First-principles data

The point defect Cr_i in macedonite (PbTiO3) was studied in DFT-HSE06 (remark: a lower state may be missing; a further charge may be stable; this method missed its lab check), where its lower limit of the stable charge states equals 0.00 e.
Within DD-RSH-CAM, the point defect W_i in trigonal Te (remark: a lower state may be missing; a further charge may be stable; this method missed its lab check) is found to have a lower limit of the stable charge states of 0.00 e.
Within r2SCAN with HSE06 band edges, the point defect Co_i in InN (indium nitride) (remark: a lower state may be missing; a further charge may be stable; this method missed its lab check) is found to have a lower limit of the stable charge states of 1 e.
Within r2SCAN with HSE06 band edges, Cu on Ga's site in alpha-Ga2O3 (R-3c) (remark: a charge may not be stable; this method missed its lab check) is found to have a lower limit of the stable charge states of -2 e.
The point defect Bi_Ga in CuAu-ordered GaAlAs2 (P-4m2, No. 115) (alloy with ordered site occupancies) was studied in r2SCAN with HSE06 band edges, where its lower limit of the stable charge states equals 0.00 e.
B on Sc's site in cubic Sc2O3 (Ia-3) (on the 24d site with 6 O neighbours at a mean 2.12 Å) was studied in DD-RSH-CAM, where its lower limit of the stable charge states equals -2 e.
Within DFT-HSE06, interstitial P in GeAsSe (Pnna) (remark: a lower state may be missing; a further charge may be stable; this method missed its lab check) is found to have a lower limit of the stable charge states of -1 e.
Within r2SCAN with HSE06 band edges, the point defect Si_i in HfZrO4 (hafnium zirconium oxide) (P21, No. 4) (alloy with ordered site occupancies) (remark: a lower state may be missing; a further charge may be stable; the guest may have taken a host atom's site) is found to have a lower limit of the stable charge states of -4 e.